Calculated properties

ReInAl₂ [I4/mmm] / SevenNet-0 (machine-learned potential) / formation energy from the elements 0.07 eV atom⁻¹
PbZrP₂O₈ [P3̄m1] / r2SCAN meta-GGA (remark: doubtful) / conduction-band effective mass 1.15 m_0
Mo₂Rh [I4/mmm] / PBEsol+DMFT / computed E_gap 0.00 eV
CaGa₃Al [I4mm] / DFT-LDA (remark: doubtful: it includes the strain energy of another functional's geometry) / formation energy from the elements -0.36 eV atom⁻¹
NaCd₂InSeS₃ [Cm] / DFT (PBEsol) / conduction-band effective mass 0.16 m_0
SnCN₂ [P6₃/mmc] / DFT (PBEsol) / mean atomic volume 16.1 A^3/atom
Mg2CuAl [Amm2] / PET-OMAD-S (machine-learned potential) / mean atomic volume 17.4 A^3/atom
MgYAu₂ [Fm3̄m] / r2SCAN meta-GGA / mean atomic volume 20.5 A^3/atom
Pb₂GeSeTe₂ [Imm2] / r2SCAN meta-GGA / conduction-band effective mass 0.15 m_0
Mg₂AgInSe₄ [I4̄2m], under biaxial strain of +0.75% in the (100) plane / DFT (PBEsol) / strain energy per atom 0.361 meV/atom / average of the two in-plane principal stresses (tension taken as positive) 0.288 GPa
Cu₂OSe [I4̄2d] / v2-sregTM / electronic density of states near the Fermi level (within about 0.2 eV) 0.911 states/eV per atom
rhombohedral molybdenum(IV) sulfide, ε_[11̄00] = -2%, uniaxial / LDA (VWN) / computed smallest valence-to-conduction band gap at the same k-point 1.877 eV
Ca₄As₂ClI [R3̄m] / r2SCAN+D3(BJ)-ATM / conduction-band effective mass 0.45 m_0
HgCdSe₂ [R3m], cell parameters taken from HgZnSe₂ / PET-OMat-S (machine-learned potential) (remark: without LO-TO splitting) / ω_max(Γ) 210 cm⁻¹
Ti2Ag [I4/mmm] / SevenNet-l3i5 (machine-learned potential) / lowest zone-centre optic mode frequency (negative when imaginary) 106.2 cm⁻¹
TiTaMnNi [F-43m], +0.5% biaxial strain in the (001) plane / r2SCAN+SOC / computed E_gap 0.00 eV
CsYIn₂I₄Br₂ [P1], ε_[001] = +2%, uniaxial / r2SCAN meta-GGA (remark: without LO-TO splitting) / ω_max(Γ) 177 cm⁻¹
CsMg₄Bi₃ [P4/mmm] / r2SCAN meta-GGA / formation energy from the elements -0.50 eV atom⁻¹
NaH₃N₃C₃O₃Cl [R3m], -2.25% equibiaxial strain in (0001), other strain components zero / r2SCAN+D4 / strain energy per atom 3.399 meV/atom / average of the two in-plane principal stresses (tension taken as positive) -1.926 GPa
TiHf₂O₆ [P3̄1m] / r2SCAN meta-GGA / ⟨ε∞⟩ 5.655 / long-wavelength refractive index n∞ averaged over polarisation directions 2.378 / refractive index difference ne − no -0.090
MgZnO₂ [R3m], under biaxial strain of -1% in the (0001) plane / GLLB-SC / conduction-band effective mass 0.33 m_0
tetragonal BaO2 [I4/mmm], +1.5% shear strain between [001] and [110] / r2SCAN meta-GGA / strain energy per atom 0.402 meV/atom / stress in shear 0.468 GPa
Sc₃In₂GaN₆ [Amm2] / r2SCAN meta-GGA / conduction-band effective mass 0.39 m_0
Lu₄Se₅S [Pm] / HSE06 hybrid DFT / lowest zone-centre optic mode frequency (negative when imaginary) 38.63 cm⁻¹